{"compound": "AlF3 on the (100) surface of rhodium", "method": "r2SCAN+rVV10//rev-vdW-DF2", "remark": "the same calculation in rev-vdW-DF2 missed its lab check on binding energies", "harmonic free energy of adsorption at 10 Pa (200 °C) [eV]": -0.56, "harmonic free energy of adsorption at 10 Pa (300 °C) [eV]": -0.33, "harmonic free energy of adsorption at 10 Pa (400 °C) [eV]": -0.10}